Computed values

Task: estimate the transition-state theory with Eckart tunneling on CCSD(T)//ωB97X-D3(BJ) result for the Pt(CH₂)(CH₃)(CO)₂ + H₂O abstraction channel of the gas-phase Pt(CH₃)₂(CO)₂ + OH reaction (remark: not checked against measurements; overstated, as the saddle lies below the reactants; its basis overbinds saddles with such heavy atoms, so the barrier is probably too low).
Answer: decadic logarithm of the reaction rate constant in cm³ per molecule per second at 100 °C in the high-pressure limit -13.0, decadic logarithm of the reaction rate constant in cm³ per molecule per second at 200 °C in the high-pressure limit -12.9, decadic logarithm of the reaction rate constant in cm³ per molecule per second at 300 °C in the high-pressure limit -12.8 and decadic logarithm of the reaction rate constant in cm³ per molecule per second at 400 °C in the high-pressure limit -12.7

Q: What does r2SCAN ΔSCF on r2SCAN+rVV10 geometries give for an F atom (bonded to N, and to Hf of the surface) of intact adsorbed NF3 on bare m-HfO₂(001) surface (adsorbed at a surface density of 0.95 × 10¹⁴ per cm²) (remark: not checked against measurements; the surface is metastable, as it has a lower form; at best metastable, as a reacted form is lower; less sure, as electrons probably drifted into a level that the hole pulls down)?
A: The F 1s XPS chemical shift referenced to the F atom bonded to N in the free NF₃ molecule is -1.78 eV and the final-state effect on the F 1s core-electron binding energy shift from F bonded to N in gaseous NF₃ is -2.64 eV.